Task: estimate the PBEsol result for TiAlTa2C4 (P2/m).
Answer: mean atomic volume 10.4 A^3/atom

Task: estimate the r2SCAN result for hexagonal As1 N1 Ti2 (P6_3/mmc).
Answer: density of states within about 0.2 eV of the Fermi energy 0.334 states/eV per atom

Task: estimate the r2SCAN result for orthorhombic Ni3 Si2 Y1 (Cmmm).
Answer: formation energy from the elements -0.70 eV/atom

Q: What does rVV10 give for rhombohedral hafnium(IV) sulfide (R-3m)?
A: The lowest zone-center optical phonon frequency (negative if imaginary) is 133.2 1/cm.

Task: estimate the r2SCAN result for rhombohedral Br1 H1 N2 Sr4 (R-3m).
Answer: mean atomic volume 22.1 A^3/atom

Task: estimate the LDA result for orthorhombic C3 Ti2 Zr1 (Immm).
Answer: mean atomic volume 10.7 A^3/atom

Q: What does HSE06 give for TiV6Ga (Amm2)?
A: The calculated band-gap energy is 0.00 eV.

Task: estimate the vdW-DF3-opt1 result for trigonal ordered Zr0.25Ti0.75S1.75Se0.25 (P3m1).
Answer: density of states within about 0.4 eV of the Fermi energy 0.279 states/eV per atom

Task: estimate the PBEsol result for rhombohedral Al1 Bi1 F6 (R-3) (at 8 GPa) (remark: without LO-TO splitting).
Answer: highest Γ-point phonon frequency 596 1/cm

Task: estimate the PBEsol result for BaMgAu (P-6m2).
Answer: lowest zone-center optical phonon frequency (negative if imaginary) 56.88 1/cm

Q: What does r2SCAN give for tetragonal Cd3 Se4 Sn1 (I-42m) (+2% uniaxial strain along [100], other dimensions held) (remark: without LO-TO splitting)?
A: The highest Γ-point phonon frequency is 167 1/cm.

Task: estimate the r2SCAN result for cubic antiperovskite Na3OI.
Answer: formation energy from the elements -1.50 eV/atom